DFT results

Crystal  Space group  Case  Theory  Shear modulus [GPa]  Young's modulus [GPa]
C1 Lu1 P1 Ru2  Cmcm, #63  -  r²SCAN  83  221
Ac1 Ge1 Zn1  P-6m2, #187  -  r2SCAN+rVV10  55  131
Al3CrO6  R3  -  r2SCAN+U  152  379
H2 N3 Nb4 Ru1  P-6m2, #187  -  r²SCAN  195  481
As3 Cd1 La4 Pt2  P3m1, #156  -  r²SCAN  11  31
AlCr2O5  C2/c  -  GGA-PBE  112  283
Mn1 Mo2 N3  P4/mmm, #123  -  r²SCAN  168  421
Ga1 Pt1 Zn1  I4/mmm, #139  -  r²SCAN  34  94
Cu1 Rb1 S4 Y2  Cmcm, #63  -  r2SCAN+rVV10  36  90
Mn1 O4 Ti1  Pmn2_1, #31  -  r²SCAN  125  320
Cu2 Pt1 Te1  I-4, #82  -  r²SCAN  17  49
KNaMo2O6  Fm-3m  -  GGA-PBE  111  279
B2 Ir6 Sn5  P-62m, #189  -  GGA-PBE  59  159
Na1 O6 W2  Fm-3m, #225  -  r²SCAN  130.4  333
B2 Be1 Os2 Re2 W2  Pbcn, #60  -  r²SCAN  166  433
MnRu  Pm-3m  -  r²SCAN  113  287
LiBO  Imma  -  GGA-PBE  101  247
Ge4 Hf1 Sc1  Amm2, #38  -  r²SCAN  72  175
Be1 C2 Sc2  I4/mmm, #139  -  GGA-PBE  61  158
B1 Be3 C1  R-3m, #166  -  r²SCAN  198  446
Fe1 S1 Se1  P2_13, #198  -  r²SCAN  123.5  285
tetragonal NaTaO3  P4/mbm  -  r²SCAN  121  288
Ge1 Li4 Si1 Zn2  P-6m2, #187  -  r²SCAN  44  101
Os3 Si1 V4  Im-3m, #229  no spin  r²SCAN  36  102
Hg1 Ir2 Li1 Te4  P-3m1, #164  -  r²SCAN  15  41
Ga2 Sc1  Cmmm, #65  -  r²SCAN  60  144
In1 Pd1  Pm-3m, #221  -  GGA-PBE  28  78
Li1 O4 Si1 Y1  I-4, #82  -  r²SCAN  67  171
A15 Cr3Ge  -  no spin  r²SCAN  147  369
Gd2 Ge2 In1  P4/mbm, #127  -  GGA-PBE  35  89
Au1 Bi3 Pd1 Sn3  R3m, #160  -  r²SCAN  15  40
Cs2 O4 W1  C2, #5  -  r2SCAN+rVV10  9.4  24.7